r²SCAN run on Pt9MnZr2 in No. 123, neutral point defect Zr_{Pt} (site 1 of 4), pure-element reservoirs, 24-atom supercell finished: E_f = -1.17 eV